Simulation summary

Formula  Functional  Result
CH3NCH2 on Al-terminated D0₂₃-ZrAl3(110)  rev-vdW-DF2  shortest bond from adsorbate C to surface Al 2.00 Å; shortest bond from adsorbate N to surface Al 1.91 Å; shortest bond from adsorbate N to surface Zr 2.56 Å; longest C-H bond length within the adsorbate 1.11 Å; longest C-N bond length within the adsorbate 1.49 Å
CH2C(C)CH2 adspecies on the Al termination of NiAl(100)  rev-vdW-DF2  shortest bond from adsorbate C to surface Al 1.96 Å; longest C-C bond length within the adsorbate 1.46 Å; C-H bond length within the adsorbate 1.10 Å